Computed values

SevenNet-0 (machine-learned potential) predicts that BaIn2O4 (barium indium oxide) in No. 11 has a heat of formation of -1.94 eV per atom.
PBEsol gives ZrSnSi2O8 in I-4 (+1.5% biaxial strain in the (001) plane) an absorption edge at α = 10 μm⁻¹ of 3.600 eV, a reflectivity R(λ = 589 nm) of 14.82 %, a refractive index at a wavelength of 589 nm of 2.252, an optical constant k at λ = 589 nm of 0.000, a refractive index at a wavelength of 193 nm of 2.575 and an optical constant k at λ = 193 nm of 0.648.
HISS gives intermetallic RhPt5Ag4 in No. 123 a calculated energy band gap of 0.00 eV.
vdW-DF3-opt1 predicts that Ni2GeS4 in Fd-3m has a mean atomic volume of 16.6 Å^3/atom.
MACE-MPA-0 (machine-learned potential) predicts that SnB2TiO6 in No. 148 has a mean atomic volume of 11.4 Å^3/atom.
PET-OMat-S (machine-learned potential) predicts that intermetallic CrMn2Pd in No. 225 has a mean atomic volume of 14.3 Å^3/atom.
r2SCAN predicts that intermetallic FeCoPd4Ni10 in No. 12 (-1% uniaxial strain along [010]) has a DOS within ~0.4 eV of EF of 0.973 states/eV per atom, a spin polarization around the Fermi energy of -66.77 %, a largest atomic spin magnetic moment of 3.111 μ_B, an energy difference ΔE with respect to the unstrained lattice of 0.737 meV atom⁻¹ and a stress along the uniaxial loading direction (positive for tension) of -1.996 GPa.
SevenNet-l3i5 (machine-learned potential) predicts that ScPd6Bi in P4/mmm has a stiffness matrix element C44 of 54.90 GPa, a Poisson's ratio νH in the Hill approximation of 0.363, a polycrystalline longitudinal sound velocity of 4.301 km/s, an aggregate shear-wave velocity VS of 1.996 km/s and an elastic Debye temperature θD of 260.3 K.
LDA gives B19 VPt in Pmma (+1.2% uniaxial strain along [100]) a mean carrier speed at the Fermi energy of 3.266 10⁵ m/s, an energy difference ΔE with respect to the unstrained lattice of 2.638 meV atom⁻¹ and a stress along the uniaxial loading direction (positive for tension) of 4.826 GPa.
r2SCAN predicts that SnSiAs2 in I-42d has a DOS within ~0.2 eV of EF of 0.094 states/eV per atom.
r2SCAN+D3(BJ) predicts that Ti4S6TeSe in No. 1 has a calculated Eg^dir of 0.327 eV.
GW (G₀W₀@r2SCAN) gives Na2H4InO4Cl in No. 129 a calculated Eg^dir of 6.422 eV.
HSE06+D3 predicts that C16H8N2 in No. 2 (at 0.5 GPa) has a maximum distance from N to its first-shell neighbors of 1.156 Å and a ΔV/V of -4.196 %.
PBEsol predicts that ordered Ge0.8Si0.2C in No. 8 (+1.5% uniaxial strain along [010]) has an energy difference ΔE with respect to the unstrained lattice of 1.908 meV atom⁻¹ and a stress along the uniaxial loading direction (positive for tension) of 3.197 GPa.
HSE06+D3(BJ) predicts that Sn3TiSSe7 in No. 156 has a mean atomic volume of 23.3 Å^3/atom.
HLE17 gives NiGaF5 (nickel gallium fluoride) in No. 71 (on the lattice of ZnGaF5) a net magnetic moment μ of 0.29 Bohr magnetons per atom.